Computed values

DFT (PBEsol) run on TaNbCu₃Al₃ [P4mm] finished: bulk modulus B0 = 147 GPa
PET-OMAD-S (machine-learned potential) run on ScLiZnAl [F4̄3m] finished: polycrystalline longitudinal elastic wave velocity vl = 5.743 km s⁻¹, polycrystalline shear wave velocity = 3.360 km s⁻¹, θD from the mean sound velocity = 442.4 K
HSE06 hybrid DFT run on ordered Zn₀.₂₅Cd₀.₂₅Hg₀.₅Se₀.₂₅Te₀.₇₅ [Pmm2] finished: highest Γ-point phonon frequency of the simulation cell = 175.0 cm^-1, energy relative to the composition-weighted average of Cd₂Hg₂SeTe₃ and Zn₂Hg₂SeTe₃ in their Pmm2 forms = 7.689 meV per atom
DFT (PBEsol) run on HfPtNiZn [F4̄3m], +2% (111) biaxial strain, out-of-plane dimension fixed finished: D(E) averaged from about 0.2 eV below to about 0.2 eV above EF = 0.574 states/eV per atom, avg. Fermi velocity vF = 5.130 10⁵ m/s, E(ε) − E(0) = 14.32 meV per atom, mean in-plane stress (negative in compression) = 7.323 GPa